Computed values

With LDA, we obtain for tetragonal Fe2Y3B2N3(100) in I4/mmm (6.8 Å thin film) a mean density of states in a window of roughly ±0.2 eV centred on E_F of 0.542 states/eV per atom, a spin polarization near the Fermi level of -41.58 % and a largest single-site spin moment (m_max) of 2.045 μB. With HSE06, we obtain for Cd substituting for Sc in rhombohedral InBi2ScO6 in R3 (25% Cd substitution) a calculated largest E_g near the Fermi energy of 2.694 eV, a calculated E_LUMO − E_HOMO of 1.182 eV, a total magnetic moment per cell of 1 μB and a largest single-site spin moment (m_max) of 0.189 μB.